DFT results

formula  case  theory  summed spin population Σρ(C) [electrons]  summed spin population Σρ(F) [electrons]  summed spin population Σρ(Si) [electrons]  summed spin population Σρ(V) [electrons]
4H-silicon carbide  complex of a fluorine-on-carbon substitution and a vanadium-on-silicon substitution, 4H, q=+2, S=1, C (h) / Si (k) pair, ≈C1 symmetry  HSE06  -0.03  0.05  0.08  1.91